First-principles data

According to HSE06 hybrid DFT, an N vacancy near the interface of Si4O5N2 on Si(001) (0.4 Å into the amorphous Si4O5N2 from interface 1, at a site bonded to 3 Si) (remark: one site in one model; this method missed its lab check) has a Fermi-contact term A<sub>iso</sub> for Si-29, atom of highest spin density, q = 0 of -229.8 MHz.